According to DFT-PBEsol, monoclinic Pt₈NiFe [P2/m, No. 10] has a Fe–neighbour distance averaged over the 12 closest atoms of 2.659 angstrom and a Ni–neighbour distance averaged over the 12 closest atoms of 2.658 angstrom.
According to DFT (r2SCAN), V2FeNi9 [Immm] has a Fe–neighbour distance averaged over the 12 closest atoms of 2.495 angstrom.